Simulation summary

Calculations on ScZr9Al2 in No. 123 with r²SCAN yield an electric field gradient Vzz at Sc of -0.82 ×10²¹ V/m², a Sc-site field-gradient asymmetry parameter of 0.00, an absolute value of eQV_zz/h at the scandium nucleus of 4.38 MHz, a highest nuclear quadrupole resonance frequency of scandium of 0.939 MHz, an electric field gradient Vzz at Al of 0.21 ×10²¹ V/m² and an Al-site field-gradient asymmetry parameter of 0.00.

Calculations on HfNb5C4 in No. 12 with r²SCAN yield an electric field gradient Vzz at Hf of -0.97 ×10²¹ V/m², a Hf-site field-gradient asymmetry parameter of 0.68, an absolute value of eQV_zz/h at the hafnium nucleus of 79.3 MHz and a highest nuclear quadrupole resonance frequency of hafnium of 16.1 MHz.

Calculations on TiCuP in No. 62 with r²SCAN yield an electric field gradient Vzz at Ti of -0.94 ×10²¹ V/m², a Ti-site field-gradient asymmetry parameter of 0.15, an absolute value of eQV_zz/h at the titanium nucleus of 5.63 MHz, a highest nuclear quadrupole resonance frequency of titanium of 1.20 MHz, an electric field gradient Vzz at Cu of 0.74 ×10²¹ V/m² and a Cu-site field-gradient asymmetry parameter of 0.67.

Calculations on Cu2MgO4 in Fd-3m with r²SCAN yield an electric field gradient Vzz at Cu of -0.97 ×10²¹ V/m², a Cu-site field-gradient asymmetry parameter of 0.00, an absolute value of eQV_zz/h at the copper nucleus of 5.18 MHz, a highest nuclear quadrupole resonance frequency of copper of 2.59 MHz, an electric field gradient Vzz at Mg of 0.00 ×10²¹ V/m² and an electric field gradient Vzz at O of -1.66 ×10²¹ V/m².

With r²SCAN+rVV10, we obtain for C4H10HgS2 in No. 15 an electric field gradient Vzz at S of -18.6 ×10²¹ V/m², a S-site field-gradient asymmetry parameter of 0.73, an absolute value of eQV_zz/h at the sulfur nucleus of 31.3 MHz and a highest nuclear quadrupole resonance frequency of sulfur of 17.0 MHz.

Calculations on Rb2AgPdF6 in No. 225 with r²SCAN yield an electric field gradient Vzz at Rb of 0.00 ×10²¹ V/m², an electric field gradient Vzz at Ag of 0.00 ×10²¹ V/m², an electric field gradient Vzz at Pd of 0.00 ×10²¹ V/m², an electric field gradient Vzz at F of 15.5 ×10²¹ V/m² and a F-site field-gradient asymmetry parameter of 0.00.

With r²SCAN, we obtain for MnCu3Au4 in No. 51 an electric field gradient Vzz at Mn of -1.24 ×10²¹ V/m², a Mn-site field-gradient asymmetry parameter of 0.14, an absolute value of eQV_zz/h at the manganese nucleus of 9.86 MHz and a highest nuclear quadrupole resonance frequency of manganese of 2.95 MHz.

Calculations on CaPdCuGa in No. 160 with r²SCAN yield an electric field gradient Vzz at Ca of -3.33 ×10²¹ V/m², a Ca-site field-gradient asymmetry parameter of 0.00, an absolute value of eQV_zz/h at the calcium nucleus of 3.28 MHz, a highest nuclear quadrupole resonance frequency of calcium of 0.704 MHz, an electric field gradient Vzz at Pd of 10.2 ×10²¹ V/m² and a Pd-site field-gradient asymmetry parameter of 0.00.

With r²SCAN, we obtain for Au2AgAl in Imm2 an electric field gradient Vzz at Ag of -3.89 ×10²¹ V/m², an Ag-site field-gradient asymmetry parameter of 0.26, an electric field gradient Vzz at Al of -0.51 ×10²¹ V/m², an Al-site field-gradient asymmetry parameter of 0.21, an absolute value of eQV_zz/h at the aluminum nucleus of 1.80 MHz and a highest nuclear quadrupole resonance frequency of aluminum of 0.535 MHz.

Calculations on Cd4Be3Si3O12Se in P-43n with r²SCAN yield an electric field gradient Vzz at Se of 0.00 ×10²¹ V/m².

Calculations on Ca3AgZn in No. 11 with r²SCAN yield an electric field gradient Vzz at Ag of -2.77 ×10²¹ V/m², an Ag-site field-gradient asymmetry parameter of 0.58, an electric field gradient Vzz at Zn of -2.17 ×10²¹ V/m², a Zn-site field-gradient asymmetry parameter of 0.16, an absolute value of eQV_zz/h at the zinc nucleus of 6.41 MHz and a highest nuclear quadrupole resonance frequency of zinc of 1.91 MHz.

Calculations on Zr6Rh16Si7 in Fm-3m with r²SCAN yield an electric field gradient Vzz at Zr of 4.68 ×10²¹ V/m², a Zr-site field-gradient asymmetry parameter of 0.00, an absolute value of eQV_zz/h at the zirconium nucleus of 19.9 MHz and a highest nuclear quadrupole resonance frequency of zirconium of 5.98 MHz.